GGA-PBEsol predicts that ordered KIn$_{0.5}$Ga$_{0.5}$Sb [Cm, monoclinic] (remark: without LO-TO splitting) has a highest phonon wavenumber at q = 0 (without LO–TO splitting) of 186 1/cm.

EAM (force field) gives Ta$_{3}$Mo$_{5}$ [R32, rhombohedral] (remark: without LO-TO splitting) a highest phonon wavenumber at q = 0 (without LO–TO splitting) of 283 1/cm.

PET-OMat-S (machine-learned potential) predicts that Y$_{2}$PdMn$_{3}$Ga$_{4}$ [P$\bar{4}$m2, tetragonal] (remark: without LO-TO splitting) has a highest phonon wavenumber at q = 0 (without LO–TO splitting) of 257 1/cm.

MACE-MPA-0 (machine-learned potential) predicts that Ta$_{2}$SnO$_{6}$ [C2/m, monoclinic] (remark: without LO-TO splitting) has a highest phonon wavenumber at q = 0 (without LO–TO splitting) of 792 1/cm.

LDA predicts that WRu$_{2}$Ni [P4/mmm, tetragonal] (remark: without LO-TO splitting) has a highest phonon wavenumber at q = 0 (without LO–TO splitting) of 235 1/cm.

GGA-PBEsol gives Ni$_{7}$Pd$_{9}$ [I4/mmm, tetragonal] (remark: doubtful; without LO-TO splitting) a highest phonon wavenumber at q = 0 (without LO–TO splitting) of 253 1/cm.

SevenNet-0 (machine-learned potential) gives CaAs$_{2}$O$_{4}$ [I4/mmm, tetragonal] (remark: without LO-TO splitting) a highest phonon wavenumber at q = 0 (without LO–TO splitting) of 834 1/cm.

rVV10 gives HfZr$_{2}$NbTe$_{8}$ [P2/m, monoclinic] (remark: without LO-TO splitting) a highest phonon wavenumber at q = 0 (without LO–TO splitting) of 216 1/cm.

SevenNet-l3i5 (machine-learned potential) gives Sc$_{2}$Pt$_{8}$Bi [P4/mmm, tetragonal] (remark: without LO-TO splitting) a highest phonon wavenumber at q = 0 (without LO–TO splitting) of 245 1/cm.

rVV10 predicts that C6H9TlF3NO [P21/c] (remark: without LO-TO splitting) has a highest phonon wavenumber at q = 0 (without LO–TO splitting) of 3398 1/cm.

LDA gives GeBi2Sb2Te7 [P-3m1] (remark: without LO-TO splitting) a highest phonon wavenumber at q = 0 (without LO–TO splitting) of 168 1/cm.

SevenNet-0 (machine-learned potential) gives ordered Nb$_{3}$Al$_{0.5}$Ga$_{0.5}$ [P$\bar{4}$m2, tetragonal] (remark: without LO-TO splitting) a highest phonon wavenumber at q = 0 (without LO–TO splitting) of 254 1/cm.

r²SCAN+D3(BJ) predicts that C$_{5}$H$_{7}$N$_{11}$O$_{6}$ [P$\bar{1}$, triclinic] (at 1 GPa) (remark: without LO-TO splitting) has a highest phonon wavenumber at q = 0 (without LO–TO splitting) of 3518 1/cm.

LDA predicts that RuPtAl2 [P4/mmm] (remark: without LO-TO splitting) has a highest phonon wavenumber at q = 0 (without LO–TO splitting) of 343 1/cm.

PET-OMat-S (machine-learned potential) gives Si$_{2}$CAs$_{4}$ [Aea2, orthorhombic] (remark: without LO-TO splitting) a highest phonon wavenumber at q = 0 (without LO–TO splitting) of 1066 1/cm.

PET-OMat-S (machine-learned potential) predicts that YRu$_{2}$Li$_{3}$ [P6/mmm, hexagonal] (remark: without LO-TO splitting) has a highest phonon wavenumber at q = 0 (without LO–TO splitting) of 593 1/cm.